Simulation summary

[DFT (r2SCAN)] silver subfluoride (Ag₂F) in P3̄m1, No. 164, dilute Mg substituting for Ag: solution energy E_sol at solute saturation = 3.35 eV, solute relaxation volume = 4.2 Å³ per solute atom
[DFT (r2SCAN)] spinel ZnRh₂O₄, neutral vacancy on the O sublattice, O-rich chemical potentials: defect formation energy = 3.3 eV